Simulation summary

[r2SCAN] Cd3SiO5(101) surface (P4/nmm): surface energy = 0.94 J/m2
[r²SCAN+rVV10] CdZnMnTe3 (Imm2), (110) surface: surface energy = 0.47 J/m2
[r2SCAN] Mo3Ti3B4(111) surface (Amm2): surface energy = 3.35 J/m2
[r2SCAN] Al2Ag9K(310) surface (I4_1/amd): surface energy = 0.82 J/m2
[r2SCAN] AlV2O4 (Fd-3m), (312) surface: surface energy = 2.14 J/m2
[r2SCAN] Si2BP(010) surface (I2_12_12_1): surface energy = 1.58 J/m2
[r2SCAN] Sn7Fe3(110) surface (Im-3m): surface energy = 0.63 J/m2
[r2SCAN] RuThSi3(100) surface (I4mm): surface energy = 1.52 J/m2
[r2SCAN] full-Heusler BiAuSr2(321) surface: surface energy = 0.58 J/m2
[r2SCAN] Ba2HfO4 (I4/mmm), (001) surface: surface energy = 0.59 J/m2
[r2SCAN] Al11Mn4(012) surface (P-1): surface energy = 1.52 J/m2
[r2SCAN] CaK2Br4(101) surface (Pbam): surface energy = 0.24 J/m2
[r2SCAN] Nb2TiC3(10-1) surface (C2/m): surface energy = 1.65 J/m2
[r2SCAN] Au7Ni(331) surface (Fm-3m), spin polarisation off: surface energy = 1.08 J/m2
[r2SCAN] BaCN2(41-50) surface (R-3c): surface energy = 0.25 J/m2
[r²SCAN+rVV10] Ge3Te2S(10-12) surface (P-3m1): surface energy = 0.29 J/m2
[r2SCAN] Nb3B2(301) surface (P4/mbm): surface energy = 3.22 J/m2
[r²SCAN+rVV10] Li2BeI4 (I-4), (102) surface: surface energy = 0.26 J/m2
[r²SCAN+rVV10] SiTe(100) surface (Fm-3m): surface energy = 0.43 J/m2
[r²SCAN+rVV10] Hg3Se2Cl2 (I213), (301) surface: surface energy = 0.44 J/m2
[r²SCAN+rVV10] InRbBr2(10-14) surface (R-3m): surface energy = 0.15 J/m2
[r²SCAN+U] perovskite RhTbO3(121) surface: surface energy = 1.82 J/m2
[r2SCAN] anti-Ruddlesden-Popper Sr4Sb2O(001) surface (I4/mmm): surface energy = 0.42 J/m2
[r2SCAN] Ba5Ru2O10 (P63/mmc), (10-10) surface: surface energy = 0.81 J/m2
[r2SCAN] Ta8Ni2O15(20-1) surface (C2/c): surface energy = 1.03 J/m2
[r2SCAN] PtLi2(21-30) surface (P6/mmm): surface energy = 0.89 J/m2
[r²SCAN+rVV10] In4CdAs4Se(11-26) surface (R3m): surface energy = 0.84 J/m2
[r2SCAN] CaH2 (Fm-3m), (111) surface: surface energy = 0.40 J/m2
[r2SCAN] Y5Al3C4 (C2/m), (31-2) surface: surface energy = 0.98 J/m2
[r2SCAN] BeTa4B3(102) surface (Amm2): surface energy = 3.72 J/m2
[r2SCAN] Ag8Ir(110) surface (I4/mmm): surface energy = 1.00 J/m2
[r2SCAN] Fe4AlGe (C2/m), (001) surface: surface energy = 1.62 J/m2